Simulation summary

formula & space group & theory & imaginary dielectric function ε$_{2}$ (interband only) at 3 eV & imaginary dielectric function ε$_{2}$ (interband only) at 5 eV \\
\hline
ZnPdNiTi & I$\bar{4}$m2, no. 119 & r²SCAN & 18 & 7.8 \\